Computed values

1. NbVB (I4/mmm, tetragonal), (001) surface, 6.5 Å film: MGGAC near-Fermi-level density of states (DOS, window half-width ≈ 0.2 eV) 0.647 states/eV per atom
2. TiBr$_2$I (Cmcm, orthorhombic), substitutional Sn impurity at the Ti site, 1 in 8: v2-sregTM (remark: doubtful: the cells may be in different spin or electronic states, so their differences needn't come from the stated change) near-Fermi-level density of states (DOS, window half-width ≈ 0.4 eV) 0.583 states/eV per atom, spin polarization around the Fermi energy 23.09 %, total magnetization of the cell 1.996 Bohr magnetons, largest local magnetic moment (spin contribution) 0.926 Bohr magnetons
3. Nb$_2$In$_5$ (P4/mbm, tetragonal), (100) surface, 15.0 Å film: HSE12s+SOC calculated E$_{gap}$ 0.00 eV
4. Zr$_2$SSe$_3$, substitutional As impurity at the Se site (site 3 of 3) in a sheet, 1 in 18: SOGGA E$_{vac}$ − E$_F$ 5.86 eV
5. Nb$_2$Pt$_9$Au (P4/mmm, tetragonal), neutral Pt monovacancy (site 1 of 4), 24-atom cell, from the pure elements: HSE06 (remark: doubtful: it includes the strain energy of another functional's geometry) E$_{form}$ 1.35 eV
6. LaHfP$_2$ (R$\bar{3}$m, rhombohedral), neutral B interstitial defect, 28-atom cell: r²SCAN near-Fermi-level density of states (DOS, window half-width ≈ 0.4 eV) 0.346 states/eV per atom
7. SrCa3O4 (Pm-3m), Ag substituting for Sr, 1 in 4: AM05 calculated largest gap near E$_F$ 2.625 eV, calculated gap between the highest occupied and lowest unoccupied levels 0.000 eV
8. ZrVRh$_6$ (P4/mmm, tetragonal), substitutional W impurity at the vanadium site, 1 in 4: r²SCAN substitutional energy 0.34 eV
9. KNaPb$_2$Br$_6$ (R3, rhombohedral), neutral Na-on-Pb antisite (site 1 of 2), 30-atom cell, from the pure elements: SevenNet-l3i5 (machine-learned potential) E$_{form}$ -0.96 eV
10. Ga$_3$Al$_4$BN$_8$ (Cm, monoclinic), neutral native B interstitial, 48-atom cell: HSE06 maximum atomic displacement in the host lattice 0.764 Å
11. titanium (Ti) (P6/mmm, hexagonal), substitutional Sn atom (14-fold site), 1 in 36: r²SCAN+SOC (remark: doubtful: it includes the strain energy of another functional's geometry) substitutional energy -0.94 eV
12. TaV$_3$Mn$_4$Co$_8$ (Pm$\bar{3}$m, cubic): r²SCAN volume per atom 12.2 Å³ per atom
13. BaMnWO$_6$ (P312, trigonal), (11$\bar{2}$0) surface, 10.2 Å film: TASK largest local magnetic moment (spin contribution) 3.072 Bohr magnetons
14. Hg$_5$S$_3$Se$_2$ (C2, monoclinic), (100) surface, 14.2 Å film: r²SCAN ionisation energy 5.91 eV
15. CuAsSe$_2$ (Pnma, orthorhombic), two-dimensional (2D) nanosheet, 1 layer: HSE12s+SOC calculated min. direct gap 0.471 eV
16. TaCu$_2$Al (P4mm, tetragonal), neutral Ta-on-Al antisite, 32-atom cell: HSE06 near-Fermi-level density of states (DOS, window half-width ≈ 0.4 eV) 0.312 states/eV per atom